Calculated properties

We ran an independent-particle absorption spectrum (r2SCAN, shifted to HSE06's gap) on TiMoB2O8 (I-4m2) (gap: HSE06, wavelength: 589, thickness: 500) and found that its calculated height of the onset of absorption above the band gap is 0.14 eV, its refractive index at 589 nm is 2.64 and its birefringence at 589 nm is 0.035.
When BaInAsO (#36) (gap: own, wavelength: 589, thickness: 500) is calculated with DFT-r2SCAN, the calculated height of the onset of absorption above the band gap is 0.66 eV, the calculated Kane energy of the transition across the least direct gap is 0.57 eV, the spread of the onset of absorption between polarisations is 0.53 eV, the absorption coefficient at 589 nm is 7.63 per μm, the limiting solar efficiency of a film 500 nm thick is 18.5 % and the refractive index at 589 nm is 3.19.